Calculated properties

Calculations on the reaction Ti-O + CH3OH → Ti-OCH3 + H-O of one molecule with one Ti-O bond in a-TiO2 (at one 1.93 Å bond picked for a low product, with the attacked Ti bonded to 5 O, and the leaving O to 2 Ti at an angle of 155° to the bond, at the transition state) with r2SCAN+rVV10 (remark: a learned potential made the glass; other bonds change too; the attacked bond doesn't fully break) yield a partial charge of the attacked titanium from Bader analysis of 2.34 e, an atoms-in-molecules (AIM) net charge of the leaving oxygen of -1.19 e, a Bader charge of the molecule-derived O of -1.23 e and an AIM charge on the hydrogen atom being transferred of 0.63 e.
Calculations on the reaction Ti-O + NH3 → Ti-NH2 + H-O of one molecule with one Ti-O bond in amorphous TiSi2O6 (at one 1.82 Å bond picked for a low transition state, with the attacked Ti bonded to 4 O, and the leaving O to 2 Ti at an angle of 131° to the bond, at the transition state) with r2SCAN+rVV10 (remark: a learned potential made the glass; other bonds change too; a higher saddle may lie on the way) yield a partial charge of the attacked titanium from Bader analysis of 2.26 e, an atoms-in-molecules (AIM) net charge of the leaving oxygen of -1.08 e, a Bader charge of the molecule-derived N of -1.33 e and an AIM charge on the hydrogen atom being transferred of 0.59 e.
With r2SCAN+rVV10, we obtain for the reaction Ti-O + HF → Ti-F + H-O of one molecule with one Ti-O bond in a-SrTiO3 (at one 1.8 Å bond picked as typical, with the attacked Ti bonded to 4 O, and the leaving O to 1 Ti and 4 Sr at angles of 83°, 86°, 106° and 120° to the bond, in the product) (remark: a learned potential made the glass; other bonds change too; the molecule falls apart with no barrier; the attacked bond doesn't fully break) a partial charge of the attacked titanium from Bader analysis of 2.24 e, an atoms-in-molecules (AIM) net charge of the leaving oxygen of -1.35 e, a Bader charge of the molecule-derived F of -0.81 e and an AIM charge on the hydrogen atom being transferred of 0.60 e.